First-principles data

crystal & space group & case & method & remark & result \\
\hline
Ag$_2$AuZn & P4/mmm & constrained to the AuCu$_2$Zn lattice & PBEsol & - & lowest zone-center optical phonon frequency (negative if imaginary) 134.6 1/cm \\
In$_4$AlGaP$_4$Sb$_2$ & #1 & - & MACE-MPA-0 (machine-learned potential) & - & lowest zone-center optical phonon frequency (negative if imaginary) 46.17 1/cm \\
MgSn$_2$Te$_4$Zn & C2/m & - & r2SCAN & - & lowest zone-center optical phonon frequency (negative if imaginary) -47.71 1/cm \\
gray antimony (Sb) & - & ε$_{biax}$ = -0.5% in the (11-20) plane & PBEsol & - & lowest zone-center optical phonon frequency (negative if imaginary) 87.08 1/cm \\
Ga$_2$NP & Pmn2$_1$ & - & r2SCAN & - & lowest zone-center optical phonon frequency (negative if imaginary) 77.73 1/cm \\
Ag$_2$Br$_2$Cl$_2$Hg & C2 & - & GFN1-xTB (tight binding) & doubtful: it relaxed to a cell whose proportions differ from the given one's by over 8% & lowest zone-center optical phonon frequency (negative if imaginary) 35.90 1/cm \\
AuCo$_4$Sc & F-43m & - & SevenNet-0 (machine-learned potential) & - & lowest zone-center optical phonon frequency (negative if imaginary) 77.96 1/cm \\
Ag$_3$La$_4$Zn & P4/mmm & under an applied pressure of 8 GPa & PET-OMat-S (machine-learned potential) & - & lowest zone-center optical phonon frequency (negative if imaginary) 44.71 1/cm \\
S$_2$SbSc & C2/c & - & SevenNet-0 (machine-learned potential) & - & lowest zone-center optical phonon frequency (negative if imaginary) -83.34 1/cm \\
TiSiO4 & Pnc2 & - & HSE06 & - & lowest zone-center optical phonon frequency (negative if imaginary) 183.4 1/cm \\
Cu3N & Pm-3m & +1.5% biaxial strain in the (001) plane & HSE06 & - & lowest zone-center optical phonon frequency (negative if imaginary) 104.2 1/cm \\
gamma′-Co$_3$Ti & - & ε$_{biax}$ = -2.4% in the (111) plane & PBEsol & doubtful: the cells may be in different spin or electronic states, so their differences needn't come from the stated change & lowest zone-center optical phonon frequency (negative if imaginary) 206.6 1/cm \\
ordered AgGaSe$_{0.5}$S$_{0.5}$Te & C2 & -0.5% biaxial strain parallel to (001) & r2SCAN & - & lowest zone-center optical phonon frequency (negative if imaginary) 23.47 1/cm \\
Al$_2$AsGa$_2$N$_5$ & R3m & constrained to the InGa$_2$Al$_2$N$_5$ lattice & SevenNet-l3i5 (machine-learned potential) & - & lowest zone-center optical phonon frequency (negative if imaginary) 37.33 1/cm \\
H$_6$LuRh & R-3m & - & HSE06 & - & lowest zone-center optical phonon frequency (negative if imaginary) 65.53 1/cm \\
AgCo$_7$ & Fm-3m & constrained to the Co$_7$Cu lattice & PBEsol & - & lowest zone-center optical phonon frequency (negative if imaginary) 107.7 1/cm \\
MgHg3S2Te2 & Pm & +0.8% biaxial strain in the (001) plane & SevenNet-l3i5 (machine-learned potential) & - & lowest zone-center optical phonon frequency (negative if imaginary) 11.66 1/cm \\
KLaS$_2$ & R-3m & +3% uniaxial deformation along [1-100] & r2SCAN & - & lowest zone-center optical phonon frequency (negative if imaginary) 91.36 1/cm; relative permittivity ε$_r$ (electronic contribution, averaged over directions) 4.336; static refractive index n(0) averaged over directions 2.082 \\
ZnSc2GeN4 & I-4 & on the lattice of ZnSc2SnN4 & HSE06 & - & lowest zone-center optical phonon frequency (negative if imaginary) 163.0 1/cm \\
Ba5Ta4O15 & P-3m1 & - & HSE06 & - & lowest zone-center optical phonon frequency (negative if imaginary) 61.67 1/cm \\
SrCaCdAsSb & Cmc21 & - & r2SCAN & - & lowest zone-center optical phonon frequency (negative if imaginary) 50.95 1/cm \\
AuBaLa$_2$ & P4mm & - & PET-MAD-S 1.6 (machine-learned potential) & - & lowest zone-center optical phonon frequency (negative if imaginary) 45.38 1/cm \\
S$_2$Se$_4$Zr$_3$ & R3 & +2% uniaxial deformation along [0001] & r²SCAN+D3(BJ) & - & lowest zone-center optical phonon frequency (negative if imaginary) 64.51 1/cm \\
CdHgMgTe$_4$Zn & Cm & - & GAM & - & lowest zone-center optical phonon frequency (negative if imaginary) 24.97 1/cm \\
open-framework Si (Si24) & - & +1.6% uniaxial deformation along [010] & r2SCAN & - & lowest zone-center optical phonon frequency (negative if imaginary) 59.94 1/cm \\
Al$_2$As$_4$Ga$_5$Sb$_3$ & R3m & ε$_{biax}$ = -0.5% in the (10-10) plane & r2SCAN & - & lowest zone-center optical phonon frequency (negative if imaginary) 31.78 1/cm \\
Al$_2$AsGa$_2$Sb$_3$ & Cm & constrained to the Ga$_2$Al$_2$PSb$_3$ lattice & PBEsol & - & lowest zone-center optical phonon frequency (negative if imaginary) 42.62 1/cm \\
BCoLuN & P4/nmm & - & MACE-MPA-0 (machine-learned potential) & - & lowest zone-center optical phonon frequency (negative if imaginary) 97.80 1/cm \\
HfNbAsP & P-6m2 & - & PBEsol & - & lowest zone-center optical phonon frequency (negative if imaginary) 88.53 1/cm \\
NbSc$_2$Zn & P4/mmm & - & r2SCAN & - & lowest zone-center optical phonon frequency (negative if imaginary) 125.8 1/cm \\
Cl$_2$PtS$_2$ & C2/m & +2.4% uniaxial deformation along [010] & HSE06+D3 & - & lowest zone-center optical phonon frequency (negative if imaginary) 100.5 1/cm \\
AgRh$_5$ & P4/mmm & under an applied pressure of 4 GPa & PBEsol & - & lowest zone-center optical phonon frequency (negative if imaginary) 88.36 1/cm \\